Calculated properties

compound, space group, system, functional, remark, result
alpha-aluminum oxide, -, "fluorine substitutional on oxygen (FO), in its lowest form at each charge", DD-r2SCAN, not checked against measurements, "lowest eigenvalue of the elastic dipole tensor in charge state -1, with the Fermi level at the VBM (positive for lattice expansion) 3.0 eV; intermediate principal value of the force dipole tensor (elastic dipole, positive for dilation of the crystal) in the -1 charge state, EF at the valence band top 12.5 eV; highest elastic dipole principal value for the defect with charge -1, Fermi level at the top of the valence band (expansion positive) 22.8 eV"
IGZO, "P2/m, No. 10", "aluminum-vacancy pair (AlZn–VIn), with its cations ordered, in its lowest form at each charge", HSE06 hybrid DFT, not checked against measurements, "lowest eigenvalue of the elastic dipole tensor in charge state -2, with the Fermi level at the VBM (positive for lattice expansion) -6.9 eV; intermediate principal value of the force dipole tensor (elastic dipole, positive for dilation of the crystal) in the -2 charge state, EF at the valence band top -3.9 eV; highest elastic dipole principal value for the defect with charge -2, Fermi level at the top of the valence band (expansion positive) -3.5 eV"
β-silicon nitride, -, "mercury substitutional on silicon (HgSi), in its lowest form at each charge", DD-r2SCAN, not checked against measurements, "lowest eigenvalue of the elastic dipole tensor in charge state -2, with the Fermi level at the VBM (positive for lattice expansion) 21.5 eV; intermediate principal value of the force dipole tensor (elastic dipole, positive for dilation of the crystal) in the -2 charge state, EF at the valence band top 32.7 eV; highest elastic dipole principal value for the defect with charge -2, Fermi level at the top of the valence band (expansion positive) 32.8 eV"
α-Ti, P63/mmc, "Si on Ti's site next to a vacancy of Ti, in the lowest form on its migration path", r2SCAN meta-GGA, a rival form or path lies close; the same calculation in PBEsol missed its lab check, "lowest principal value of the force dipole tensor (positive when it dilates the crystal) -12.3 eV; median of the three elastic dipole tensor eigenvalues (positive when the crystal tends to expand) -9.9 eV; highest principal component of the elastic dipole tensor, P_max (positive for expansion of the host) -6.8 eV"
hexagonal lanthana, "P-3m1, No. 164", "silicon-vacancy pair (SiLa–VO), in its lowest form at each charge", r2SCAN meta-GGA, not checked against measurements, "lowest eigenvalue of the elastic dipole tensor in charge state +1, with the Fermi level at the VBM (positive for lattice expansion) -10.7 eV; intermediate principal value of the force dipole tensor (elastic dipole, positive for dilation of the crystal) in the +1 charge state, EF at the valence band top -9.2 eV; highest elastic dipole principal value for the defect with charge +1, Fermi level at the top of the valence band (expansion positive) 4.7 eV"
bixbyite indium(III) oxide, "Ia-3, No. 206", "nitrogen-vacancy pair (NO–VIn), in its lowest form at each charge", DD-r2SCAN, not checked against measurements, "lowest eigenvalue of the elastic dipole tensor in charge state +4, with the Fermi level at the VBM (positive for lattice expansion) 8.1 eV; intermediate principal value of the force dipole tensor (elastic dipole, positive for dilation of the crystal) in the +4 charge state, EF at the valence band top 14.6 eV; highest elastic dipole principal value for the defect with charge +4, Fermi level at the top of the valence band (expansion positive) 19.1 eV"
zinc-blende gallium(III) arsenide, -, "vacancy-vacancy pair (VAs–VGa), in its lowest form at each charge", r2SCAN meta-GGA, -, "lowest eigenvalue of the elastic dipole tensor in charge state -2, with the Fermi level at the VBM (positive for lattice expansion) -17.9 eV; intermediate principal value of the force dipole tensor (elastic dipole, positive for dilation of the crystal) in the -2 charge state, EF at the valence band top -8.8 eV; highest elastic dipole principal value for the defect with charge -2, Fermi level at the top of the valence band (expansion positive) -7.1 eV"
cubic BAs, F-43m, "interstitial H, in its lowest form at each charge", HSE06 hybrid DFT, not checked against measurements, "P_min (q = 0), lowest principal value of the elastic dipole tensor Pij (P > 0 for expansion) 3.1 eV; intermediate principal elastic dipole component, charge 0 (sign convention: positive = expansive) 3.1 eV; highest principal component of the elastic dipole tensor, P_max (charge state 0, positive for expansion of the host) 17.5 eV"
theta-CuAl2, I4/mcm, Zn on Al's site, GGA-PBEsol, not checked against measurements, "lowest principal value of the force dipole tensor (positive when it dilates the crystal) -1.9 eV; median of the three elastic dipole tensor eigenvalues (positive when the crystal tends to expand) -0.6 eV; highest principal component of the elastic dipole tensor, P_max (positive for expansion of the host) 0.2 eV"
zinc-blende ZnS, "F-43m, No. 216", "vacancy-vacancy pair (VS–VS), in its lowest form at each charge", r2SCAN meta-GGA, not checked against measurements, "lowest eigenvalue of the elastic dipole tensor in charge state +2, with the Fermi level at the VBM (positive for lattice expansion) -2.6 eV; intermediate principal value of the force dipole tensor (elastic dipole, positive for dilation of the crystal) in the +2 charge state, EF at the valence band top 3.0 eV; highest elastic dipole principal value for the defect with charge +2, Fermi level at the top of the valence band (expansion positive) 5.5 eV"
carbon, "Fd-3m, No. 227", "germanium-vacancy pair (GeC–VC), in its lowest form at each charge", r2SCAN meta-GGA, -, "P_min (q = 0), lowest principal value of the elastic dipole tensor Pij (P > 0 for expansion) -13.9 eV; intermediate principal elastic dipole component, charge 0 (sign convention: positive = expansive) 29.3 eV; highest principal component of the elastic dipole tensor, P_max (charge state 0, positive for expansion of the host) 29.3 eV"
4H-silicon carbide, "P6_3mc, No. 186", "osmium substitutional on silicon (OsSi), in its lowest form at each charge", DD-r2SCAN, not checked against measurements, "P_min (q = 0), lowest principal value of the elastic dipole tensor Pij (P > 0 for expansion) 8.9 eV; intermediate principal elastic dipole component, charge 0 (sign convention: positive = expansive) 8.9 eV; highest principal component of the elastic dipole tensor, P_max (charge state 0, positive for expansion of the host) 9.4 eV"